Simulation summary

Task: estimate the HSE06@PBE result for 2H-tin disulfide in P-3m1.
Answer: calculated widest gap near the Fermi level 2.422 eV and calculated gap between filled and empty levels 2.422 eV
In the lab, it shows a band gap of 2.28 eV (single crystal, p-type, halogen-free vapor transport, 5% excess sulfur).

Q: What does PBEsol give for CaZnO2 in P3121 (remark: without LO-TO splitting)?
A: The highest zone-center phonon frequency is 609 cm⁻¹.

Task: estimate the r2SCAN+D3(BJ) result for substitutional carbon on the nitrogen site (site 6 of 6) in BaWN3 in P1 (C doping level: 8.33%).
Answer: net spin moment of the cell 1 μB and largest spin moment on one atom 0.136 μB

Q: What does rVV10 give for substitutional germanium on the molybdenum site in gamma-molybdenum monocarbide (1 in every 18 substituted)?
A: The density of states within about 0.4 eV of the Fermi level is 0.301 states/eV per atom.

Task: estimate the PBEsol result for Zn substituting for Ti in cubic TiS2 in Fd-3m (1 in 16).
Answer: calculated gap between filled and empty levels 0.000 eV

Q: What does r2SCAN give for Zn substituting for Ga in RbGaH2 in Pnma (1 in 16)?
A: The lattice constant a is 7.524 Å, the lattice constant b is 4.429 Å, the lattice constant c is 9.573 Å, the mean distance from the doped site to its 2 nearest neighbours is 1.677 Å and the change in volume per atom is 0.449 %.

Task: estimate the HSE03 result for a neutral vacant tellurium site (site 3 of 3) in copper germanium telluride in Fdd2 (supercell size: 24 atoms).
Answer: density of states within about 0.4 eV of the Fermi level 0.300 states/eV per atom

Q: What does r2SCAN+SOC give for Li substituting for Pd (site 1 of 3) in La4Pd3Ag in Pmm2 (1 in 12)?
A: The density of states within about 0.4 eV of the Fermi level is 0.817 states/eV per atom.

Task: estimate the r2SCAN result for TiV3Cr8 in P-4m2.
Answer: density of states within about 0.4 eV of the Fermi level 0.965 states/eV per atom and energy of mixing from TiCr2 and VCr2 in the Fd-3m structure -5.726 meV/atom

Task: estimate the PET-OMat-S (machine-learned potential) result for K2NaLiTe2 in P-4m2.
Answer: volume 33 Å³ per atom

Q: What does r2SCAN give for the PtZn3 (100) surface in I4/mmm (thickness t = 3.8 Å) (remark: doubtful)?
A: The density of states within about 0.2 eV of the Fermi level is 0.424 states/eV per atom.

Task: estimate the LDA result for the Ni3ZnAl2 (110) surface in P4/mmm (thickness t = 6.1 Å) (remark: doubtful: it includes the strain energy of another functional's geometry).
Answer: surface energy 2.0 J/m²

Q: What does BEEF-vdW give for the NaRhS2 (11-20) surface in P-3m1 (thickness t = 10.8 Å)?
A: The electron affinity is 4.6 eV.

Q: What does BEEF-vdW give for the (110) surface of SiGe in Fmmm (12.7 Å film, hydrogen-capped)?
A: The ionization potential is 4.8 eV.

Q: What does HSEsol give for the KLi2AcBi2 (11-20) surface in P-3m1 (thickness t = 7.3 Å)?
A: The electron affinity is 2.9 eV.

Task: estimate the PBEsol result for a neutral germanium self-interstitial in Y6ZnGeN8 in P-42m (32-atom host supercell, chemical potentials taken from the elemental phases).
Answer: formation energy -0.5 eV

Task: estimate the r2SCAN result for a neutral Ca vacancy in BaCaZnSe3 in Cmcm (36-atom cell, from the pure elements).
Answer: formation energy 7.0 eV

Task: estimate the MS1 result for neutral argon at an interstitial site in Y5Ru2Au in Fmmm (32-atom host supercell, chemical potentials taken from the elemental phases) (remark: doubtful: it includes the strain energy of another functional's geometry).
Answer: formation energy 4.0 eV

Q: What does HSE06 give for Ba2CaBiO6 in R-3?
A: The calculated band gap is 0.0 eV.

Q: What does PBEsol give for BaMoFeP2 in I-4m2?
A: The elastic constant C13 is 66.43 GPa, the elastic constant C33 is 107.9 GPa, the elastic constant C44 is 44.08 GPa, the largest spin moment on one atom is 1.835 μB, the Poisson's ratio (Hill average) is 0.305 and the longitudinal speed of sound in a polycrystal is 4.842 km/s.

Task: estimate the r2SCAN result for the Au3Cu2Ge (110) surface in P4/mmm (thickness t = 6.6 Å) (remark: doubtful).
Answer: work function 4.9 eV

Task: estimate the HSE06 result for the Nb3N2 (0001) surface in R-3c (thickness t = 10.3 Å).
Answer: work function 4.8 eV

Task: estimate the r2SCAN result for InNiGe in F-43m.
Answer: volume 17 Å³ per atom

Task: estimate the HISS result for ZrMo2B4 in C2/m.
Answer: density of states within about 0.4 eV of the Fermi level 0.251 states/eV per atom